First-principles data

Si2GeSn in I2_12_12_1, #24, neutral Sn-on-Si antisite defect (next to 2 Ge and 2 Si), 32 atoms per supercell, pure elements as reference by r2SCAN → defect formation enthalpy ΔHf 0.1 eV
Sc4GeO8 in C2/m, #12 by r2SCAN → formation energy -3.3 eV per atom
VPt8 in I4/mmm by PBEsol → unit-cell edge length a 8.279 Å, unit-cell parameter c 3.864 Å
SrLaCu2Sb2 in P-3m1, #164 by MACE-MPA-0 (machine-learned potential) → C44 32.81 GPa, isotropic Poisson ratio (VRH) 0.244, polycrystalline longitudinal sound velocity 3.824 km/s, speed of sound (shear waves, polycrystal) 2.227 km/s, Debye temperature ΘD from the average sound velocity 249.5 K
CrRh6Ga in P4/mmm, #123 by rMS-RPBEl → density of states N(E) averaged over approximately EF ± 0.4 eV 0.913 states/eV per atom, spin polarisation near the Fermi level 14.01 %, largest atomic spin magnetic moment 1.958 μB
Li2Cu2In8AsP3S8 in Pm by r2SCAN → energy of mixing ΔE_mix (reference states: LiCuIn4As2S4 and LiCuIn4P2S4, both in space group Pmn21) 1.108 meV/atom
Ba2Pt3ZnSi4 in C222, Sr substituting for Ba, 1 in 6 by BEEF-vdW (remark: doubtful: it includes the strain energy of another functional's geometry) → substitutional energy -0.3 eV
Cs3H2F in I4/mmm, (100) surface, 10.8 Å film by HLE17 → electron affinity χ 1.1 eV